{"compound": "orthorhombic NbSn", "space_group": "Cmcm, No. 63", "method": "r²SCAN", "Nb 4d contribution to N(EF) in states per eV per Nb atom": 0.74, "Sn 5s contribution to N(EF) in states per eV per Sn atom": 0.017, "Sn 5p contribution to N(EF) in states per eV per Sn atom": 0.17}
{"compound": "monoclinic V5O12", "space_group": "P21/c, No. 14", "method": "HSE06", "calculated band gap Eg [eV]": 1.9}